Calculated properties

According to PBEsol, the (100) surface of Al3Ti2 [I4/mmm] (4.2-Å-thick slab) has a mean density of states in a window of roughly ±0.2 eV centred on E_F of 1.072 states/eV per atom.
According to PBEsol, a slab cut parallel to the (101) plane of ZnW4Ta5 (thickness ≈ 13 Å, indexed as {510} in the underlying cubic cell) has a mean density of states in a window of roughly ±0.2 eV centred on E_F of 0.682 states/eV per atom.
At the r2SCAN level, the (110) surface of BiZrHf [I4mm] (10.6-Å-thick slab) shows a mean density of states in a window of roughly ±0.2 eV centred on E_F of 1.062 states/eV per atom.
According to PBEsol, Fe2Co2Ni [I4mm] has a mean density of states in a window of roughly ±0.2 eV centred on E_F of 1.083 states/eV per atom, a spin polarisation of the electronic states near the Fermi level of -37.51 % and a highest spin moment of any atom of 2.475 μ_B.